LDA predicts that Cs2CrCl4 in I4/mmm, no. 139 has a ΔHf of -1.89 eV atom⁻¹.
LAK predicts that ZrTiSiGe in Pm has a ΔHf of -0.69 eV atom⁻¹.
MACE-MPA-0 (machine-learned potential) predicts that Sr2RuPbO6 in P4/mmm, no. 123 has a ΔHf of -1.79 eV atom⁻¹.
MACE-MPA-0 (machine-learned potential) gives CuZnGe2O6 in R3, no. 146 a ΔHf of -1.41 eV atom⁻¹.
rev-vdW-DF2 predicts that MnPTe3 in C2/m, no. 12 has a ΔHf of 0.00 eV atom⁻¹.
PET-OMAD-S (machine-learned potential) predicts that Y2InN3 in I4/mmm, no. 139 has a ΔHf of -1.19 eV atom⁻¹.
PBEsol predicts that GeSi3C3Sn in R3m has a ΔHf of 0.36 eV atom⁻¹.
PBE gives La6Ni6As17 in I-43m, no. 217 a ΔHf of -0.77 eV atom⁻¹.
PBE predicts that PdCo3Si4 in R3, no. 146 has a ΔHf of -0.49 eV atom⁻¹.
AM05 predicts that FePO3 in R3m has a ΔHf of -1.30 eV atom⁻¹.
r2SCAN+rVV10 gives TaNbN2 in Pm (remark: doubtful: it includes the strain energy of another functional's geometry) a ΔHf of -1.45 eV atom⁻¹.
PBE predicts that Nb5As6 in P63/mcm, no. 193 (remark: doubtful: it includes the strain energy of another functional's geometry) has a ΔHf of -0.36 eV atom⁻¹.
SevenNet-0 (machine-learned potential) predicts that Sc2InGaO6 in R32, no. 155 (R32 chemical order, 100% hetero-pairs) has a ΔHf of -2.60 eV atom⁻¹.
PBE+D3+SOC predicts that MgGeN2 in R-3m, no. 166 (remark: doubtful: it includes the strain energy of another functional's geometry) has a ΔHf of -0.59 eV atom⁻¹.
MACE-MPA-0+D3(BJ) (machine-learned potential) predicts that Li3PO4 in Pnma, no. 62 has a ΔHf of -2.61 eV atom⁻¹. As measured, Li3PO4 (phase not stated) has a formation enthalpy of -2095.8 kJ/mol, or -2.7152 eV/atom (298.15 K).
PW91 gives YScAs2 in P4/mmm, no. 123 a ΔHf of -1.46 eV atom⁻¹.
LDA predicts that Sr2RuHfO6 in I4/m has a ΔHf of -3.02 eV atom⁻¹.
r2SCAN+D3(BJ) predicts that LiAsO3 in R3m, no. 160 has a ΔHf of -1.34 eV atom⁻¹.
MACE-MPA-0 (machine-learned potential) gives Pt4GeSi in Pmmn (remark: doubtful: it relaxed to a cell whose proportions differ from the given one's by over 8%) a ΔHf of -0.37 eV atom⁻¹.
PBE gives Hf4NbC5 in R-3m, no. 166 a ΔHf of -0.93 eV atom⁻¹.
PET-MAD-S 1.6 (machine-learned potential) gives TiMoSe4 in P-3m1, no. 164 (remark: doubtful: it includes the strain energy of another functional's geometry) a ΔHf of -0.89 eV atom⁻¹.
revTPSS gives Ni3CoN in R3m, no. 160 (remark: doubtful: it includes the strain energy of another functional's geometry) a ΔHf of 0.36 eV atom⁻¹.
SevenNet-0 (machine-learned potential) predicts that B6P3AsSb2 in Pm, no. 6 has a ΔHf of -0.02 eV atom⁻¹.
AM05 gives WNbC2 in R-3m, no. 166 (remark: doubtful: it includes the strain energy of another functional's geometry) a ΔHf of -0.26 eV atom⁻¹.